At the rev-vdW-DF2 level, the reaction Ti(cyclo[CCHCHCHCH])(CH3)2(Cp)* → Ti(CH3)2(Cp)* + cyclo[CCHCHCHCH]* on Si-terminated C49-TiSi2(021) (axes a < c < b) (remark: DFT didn't follow the whole path) shows a d_TS(Ti-C), breaking bond of 2.96 Å, a magnitude of the imaginary frequency at the transition state in the rigid-slab approximation of 61 cm^-1, a net atomic Bader charges summed over the adsorbate in the transition state of -0.74 e and a ΔZPE‡ (forward) of -0.10 eV.